Calculated properties

SnTaNbTe6 (Cm) / rVV10 / formation energy -0.24 eV/atom
AlGa4NAs4 (R3m) / MS1 / electronic DOS in a window of about ±0.2 eV centered on the Fermi energy 0.027 states/eV per atom